1. α-molybdenum disilicide [No. 139]: r2SCAN, for the best-conducting or the mean polarisation photon energy at which transitions between bands give an ε2 of 1 for the best-conducting or the mean polarisation 0.78 eV
2. tetragonal TlSr4O5 [No. 87]: r2SCAN+rVV10, for the best-conducting or the mean polarisation photon energy at which transitions between bands give an ε2 of 1 for the best-conducting or the mean polarisation 1.79 eV, energy of the lowest plasmon for the best-conducting or the mean polarisation 1.26 eV
3. lautite (CuAsS): r2SCAN+rVV10, for the best-conducting or the mean polarisation photon energy at which transitions between bands give an ε2 of 1 for the best-conducting or the mean polarisation 0.45 eV
4. cubic NaBaB12 [No. 225]: r2SCAN, for the best-conducting or the mean polarisation photon energy at which transitions between bands give an ε2 of 1 for the best-conducting or the mean polarisation 0.31 eV, energy of the lowest plasmon for the best-conducting or the mean polarisation 1.59 eV
5. Sc3HfN4 [Cmmm]: r2SCAN, for the best-conducting or the mean polarisation photon energy at which transitions between bands give an ε2 of 1 for the best-conducting or the mean polarisation 0.55 eV, energy of the lowest plasmon for the best-conducting or the mean polarisation 1.86 eV
6. monoclinic LaTa2O6 [No. 12]: r2SCAN, for the best-conducting or the mean polarisation photon energy at which transitions between bands give an ε2 of 1 for the best-conducting or the mean polarisation 4.92 eV, energy of the lowest plasmon for the best-conducting or the mean polarisation 2.00 eV
7. cubic LiLa3Se4 [No. 221]: r2SCAN+rVV10, for the best-conducting or the mean polarisation photon energy at which transitions between bands give an ε2 of 1 for the best-conducting or the mean polarisation 1.11 eV
8. L21 Cu2HfAl: r2SCAN, for the best-conducting or the mean polarisation photon energy at which transitions between bands give an ε2 of 1 for the best-conducting or the mean polarisation 0.48 eV